DFT results

NaNiCl4 (space group P-1) / r2SCAN+U+rVV10 / electron effective mass along an axis tilted 14 degrees from [011]: 0.91 mₑ / electron effective mass along an axis tilted 17 degrees from [1$\bar{1}$1]: 2.4 mₑ
monoclinic Ba$_4$Sn$_2$O (space group #11) / DFT (r2SCAN) / N(E$_F$) with SOC: 0.13 per eV per atom
monoclinic Y$_4$PtAsTe$_2$ (space group #10) / r2SCAN+rVV10 / V/N: 26.9 Å^3/atom
K2NpI4Cl2 (space group C2/m) / r2SCAN+U / maximum local spin magnetic moment μ$_{spin}$ within a sphere: 2.95 μB